DFT results

RPBE ΔSCF on r2SCAN+rVV10 geometries predicts that a surface Ni atom (bonded to H and 4 Si, and to Si of the adsorbate; 0.1 Å above the adsorbate-free surface's top heavy atom) beside intact adsorbed SiH2(NHtBu)2 on bare Pnma-NiSi(010) (shortest cell edge along b) (θ = 0.44 nm⁻²) (remark: its lab check passed, but had no case like this; the thin slab distorts; the surface is metastable, as it has a lower form; its calibration, in a metal, may not carry over) has a core-level Ni 2p3/2 binding energy (from the Fermi level, calibrated to one measured line) of 853.45 eV.

PBEsol ΔSCF on r2SCAN+rVV10 geometries predicts that a Ni atom (in C5H5Ni; bonded to 2 C, and to 3 N of the surface) of the adsorbed product of the step N-H* + NiCp2 → N-Ni(C5H5)* + CpH on β-Si3N4(0001) (6.0 NH2/nm², 6.0 NH/nm²) (θ = 0.67 nm⁻²) (remark: its lab check passed, but had no case like this; its calibration, in a metal, may not carry over; the product may have lower forms; less sure, as electrons probably drifted into a level that the hole pulls down; functionals disagree widely; less sure for a transition metal in a compound) has a core-level Ni 2p3/2 binding energy (from the vacuum level of the adsorbate-free surface, calibrated to one measured line) of 856.84 eV.